According to HSE06, electrons in the conduction band of AuSnTm [F-43m] has a largest ratio of power factor to scattering time at 300 K of 15 ×10¹⁰ W/(m K² s), a largest ratio of power factor to scattering time at 600 K of 36 ×10¹⁰ W/(m K² s) and a largest ratio of power factor to scattering time at 900 K of 60 ×10¹⁰ W/(m K² s).
At the r2SCAN level, BaAl2Si2 [Cmcm] shows a high-energy cut-off of the phonon spectrum of 52 meV.
According to r2SCAN, Bi2CaO6 [P4_2/mnm] (300 K) has a median MFP of heat-carrying phonons of 55 nm, a median speed of heat-carrying phonons of 2.6 km/s and a median lifetime of heat-carrying phonons of 17 ps.
According to r2SCAN + spin-orbit coupling, holes in La2MoO6 [I4_1/acd] has a thermopower at 300 K for a doping level of 1e+18 cm⁻³ of 757 uV/K, a thermopower at 300 K for a doping level of 1e+19 cm⁻³ of 559 uV/K, a thermopower at 300 K for a doping level of 1e+20 cm⁻³ of 361 uV/K and a thermopower at 300 K for a doping level of 1e+21 cm⁻³ of 168 uV/K.
At the r2SCAN + spin-orbit coupling level, La2Ti2O5S2 [I4/mmm] (remark: The undoped crystal's own electrons and holes change the coefficient by 10 μV/K or more up to 10¹⁸ per cm³ at 900 K, and the second set's often at heavier doping and lower temperature too. Those values hang on the gap, and on giving electrons and holes the same relaxation time. r2SCAN usually makes a gap too narrow. HSE06 gives these bands a gap of 1.98 eV) shows a number density of carriers of each sign without doping at 600 K of 1.6e+15 per cm³ and a number density of carriers of each sign without doping at 900 K of 1.4e+17 per cm³.
According to HSE06 + spin-orbit coupling, holes in Ba2F5O8Si2Y3 [Pba2] (remark: The holes are so heavy that they may hop rather than move in bands, which the calculation assumes) has a thermopower at 900 K for a doping level of 1e+18 cm⁻³ of 791 uV/K, a thermopower at 900 K for a doping level of 1e+19 cm⁻³ of 592 uV/K, a thermopower at 900 K for a doping level of 1e+20 cm⁻³ of 394 uV/K and a thermopower at 900 K for a doping level of 1e+21 cm⁻³ of 193 uV/K.
At the r2SCAN level, BaCu2O2 [I4_1/amd] shows a fixed-lattice el-ph contribution to dE_g/dT at 300 K of -0.20 meV/K, a zero-point vibrational correction to the bandgap without lattice expansion of -116 meV and a phonon-induced band gap shift at 300 K (fixed lattice, including zero-point motion) of -151 meV.
According to r2SCAN + spin-orbit coupling, electrons in the conduction band of BO3Y [Cmcm] has a thermopower at 900 K for a doping level of 1e+18 cm⁻³ of -779 uV/K, a thermopower at 900 K for a doping level of 1e+19 cm⁻³ of -581 uV/K, a thermopower at 900 K for a doping level of 1e+20 cm⁻³ of -383 uV/K and a thermopower at 900 K for a doping level of 1e+21 cm⁻³ of -192 uV/K.
According to r2SCAN, Na2LiBe2F7 [P-421m] has a refractive index for light polarized perpendicular to the c axis of 1.335 and a refractive index nc (E ∥ c) of 1.332.
At the r2SCAN level, C5V6 [P3_112] (600 K) shows a cubic anharmonicity of the forces at classical thermal amplitudes as a percentage of the harmonic term of 15, a % of heat-carrying phonon scattering from 4ph processes of 4 and a tunnelling contribution as a percentage of thermal conductivity of 5.
According to r2SCAN and HSE06, Cu2(AsO4)Cl [P21/m] has a highest infrared-active longitudinal optical mode frequency of 989 cm-1.
At the r2SCAN+U level, orthorhombic MnNaO2 (600 K) shows an intragrain lattice thermal conductivity along a for a grain size of 100 nm of 9.2 W m⁻¹ K⁻¹, a lattice thermal conductivity along the b axis within a single 100 nm grain of 2.4 W m⁻¹ K⁻¹ and a c-axis lattice thermal conductivity of a single 100 nm grain of 2.3 W m⁻¹ K⁻¹.
According to HSE06 + spin-orbit coupling, electrons in the conduction band of BaCaGa4O8 [Imm2] has a thermopower at 900 K for a doping level of 1e+18 cm⁻³ of -510 uV/K, a thermopower at 900 K for a doping level of 1e+19 cm⁻³ of -314 uV/K and a thermopower at 900 K for a doping level of 1e+20 cm⁻³ of -137 uV/K.
According to r2SCAN, BaClN3 [P2_1/m] has an atomic volume of 19.4 Å³/atom.
At the r2SCAN level, CaNb2Ru3 [P4/mmm] shows a (1/ρ)(dρ/dT) at 300 K of 0.37 % per K, a ρ(77 K) of 4.7 μΩ cm, a 8 nm wire resistivity at 300 K along the best of three axes of 60 μΩ cm, a current-weighted electron mean free path at 300 K of 16 nm, a Drude relaxation time at 300 K of 26 fs and a κe (Wiedemann–Franz, 300 K) of 22 W m⁻¹ K⁻¹.
At the r2SCAN+rVV10 level, CaSeO4·2H2O [C2/c] shows a lattice vibrational free energy at 50 K of 151 meV per atom, a lattice vibrational free energy at 100 K of 149 meV per atom, a lattice vibrational free energy at 200 K of 141 meV per atom, a lattice vibrational free energy at 298 K of 127 meV per atom, a lattice vibrational free energy at 600 K of 54 meV per atom and a lattice vibrational free energy at 1000 K of -88 meV per atom.
At the r2SCAN level, Ca2O8Pt3 [R-3m] shows an axial strain εa (%) at a volume strain of 1% of 0.23 and an axial strain εc (%) at a volume strain of 1% of 0.54.
According to r2SCAN+rVV10, BaCu2Te2 [Pnma] has a lattice vibrational free energy at 50 K of 18 meV per atom, a lattice vibrational free energy at 100 K of 10 meV per atom, a lattice vibrational free energy at 200 K of -19 meV per atom, a lattice vibrational free energy at 298 K of -60 meV per atom, a lattice vibrational free energy at 600 K of -231 meV per atom and a lattice vibrational free energy at 1000 K of -517 meV per atom.
According to r2SCAN, hexagonal perovskite Ba5Nb4O15 has a lattice vibrational free energy at 50 K of 57 meV per atom, a lattice vibrational free energy at 100 K of 55 meV per atom, a lattice vibrational free energy at 200 K of 43 meV per atom, a lattice vibrational free energy at 298 K of 22 meV per atom, a lattice vibrational free energy at 600 K of -79 meV per atom and a lattice vibrational free energy at 1000 K of -269 meV per atom.
According to r2SCAN + spin-orbit coupling, Na2UO4 [Pbam] has a Seebeck coefficient along a at zero doping and T = 900 K of 934 uV/K, an intrinsic b-axis thermopower at 900 K of 1090 uV/K and an intrinsic Seebeck coefficient along the c axis at 900 K of 306 uV/K.
According to r2SCAN, GaLiO2 [Pna2_1] has a longitudinal piezoelectric e constant maximised over direction of 1.03 C/m2, a maximum longitudinal piezoelectric coefficient d33* of 9.2 pC/N, a highest piezoelectric d constant for shear deformation of 12.2 pC/N, an absolute hydrostatic piezoelectric constant dh of 1.0 pC/N, a longitudinal piezoelectric g constant maximised over direction of 120 mV m/N and a maximum thickness-mode electromechanical coupling coefficient k_t² of 9.4 %.
According to r2SCAN, AgCr4GaS8 [F-43m] has an enthalpy of formation of -0.96 eV atom⁻¹.
According to r2SCAN+rVV10, Br3Pr [P6_3/m] has a one-dimensional rms displacement of Pr atoms at 0 K of 0.037 Å and a one-dimensional rms displacement of Br atoms at 0 K of 0.046 Å.
According to HSE06 + spin-orbit coupling, electrons in CeHf3O8 [P1] (remark: The electrons are so heavy that they may hop rather than move in bands, which the calculation assumes) has a largest ratio of power factor to scattering time at 300 K of 1.3 ×10¹⁰ W/(m K² s), a largest ratio of power factor to scattering time at 600 K of 0.91 ×10¹⁰ W/(m K² s) and a largest ratio of power factor to scattering time at 900 K of 0.68 ×10¹⁰ W/(m K² s).